Simulation summary

Crystal; System; Theory; Remark; Result
non-crystalline In-Zn oxide of metal composition In:Zn = 1:2; "Zn atom (bonded to 4 O; 3.69 Å from the defect) at an O vacancy (charge +2; the missing O was bonded to 2 In and 2 Zn; nearest metals Zn at 2.3 Å, Zn at 2.3 Å, In at 2.7 Å, In at 3.0 Å and Zn at 3.0 Å)"; HSE06 on r2SCAN geometries; "such values missed their lab check; a learned potential made the glass"; ⁶⁷Zn C_Q 14.9 MHz
non-crystalline In-Zn oxide of metal composition In:Zn = 1:3; "Zn atom (bonded to 4 O; 3.91 Å from the defect) at interstitial H (charge -1; as H on metal; nearest metals Zn at 1.6 Å, Zn at 1.7 Å, Zn at 2.0 Å, Zn at 2.6 Å and Zn at 3.4 Å)"; DFT (r2SCAN); "such values missed their lab check; a learned potential made the glass; usually not the lowest form at this charge"; "⁶⁷Zn C_Q 14.7 MHz; asymmetry parameter of the nuclear quadrupole interaction 0.74"